{"compound": "bare Mo(110)", "system": "reaction TiCl3* → TiCl2* + Cl* (further dissociation; following TiCl4 → TiCl3* + Cl*; the grafted Ti is bonded to three Mo of the surface), 1.12 nm² cell", "method": "r2SCAN+rVV10", "R(Ti-Cl) in the transition-state geometry, bond broken [Å]": 2.97, "lower bound on ν‡ (imaginary mode, absolute value) [cm-1]": 47}